Computed values

Q: What does DFT (PBEsol) give for a freestanding sheet of HfTaSn2S8 (hafnium tantalum tin sulfide) (isotropic in-plane strain of -1.5%)?
A: The average DOS within approximately ±0.2 eV of the Fermi level is 0.130 states/eV per atom, the strain energy is 5.047 meV per atom and the average in-plane stress (tensile positive) is -1.421 N/m.